Computed values

With PET-OMat-S (machine-learned potential), we obtain for InAuAg3Y (space group R3m) a bulk modulus of 86 GPa. Calculations on PbSnGe2Se4 (space group Pm) with rVV10 yield a bulk modulus of 30 GPa. Calculations on the (001) surface of SrCuO2 (space group Cmcm) (6.0 Å film) with GGA-PBE yield a mean distance to the nearest neighbour of 2.042 Å, a distance between the film's outermost nuclei of 4.008 Å and a shortest distance between two atoms of 1.852 Å. With PET-MAD-S 1.6 (machine-learned potential), we obtain for HfZr2S6 (space group P-3m1) a volume of 19.4 Å³ per atom.